DFT results

At the DFT-PBEsol level, MnCr₂S₄ (manganese thiochromite) in C2/m, #12 ([010] axis strained uniaxially by +2.4%) shows a lattice constant a of 12.34 Å, a lattice constant b of 3.493 Å, a lattice constant c of 5.903 Å, a density of 4.255 g/cm³, a mean distance to the nearest neighbour of 2.354 Å and a shortest distance from Mn to its first shell of neighbours of 2.412 Å.